First-principles data

PBE0 predicts that substitutional Ga on the As site (GaAs) in monoclinic Sb2AsS2 in C2/m, monoclinic (dopant: Ga, 16.7%) has a calculated largest E_g near the Fermi energy of 1.595 eV and a calculated energy separation between the highest filled and lowest empty states of 1.595 eV.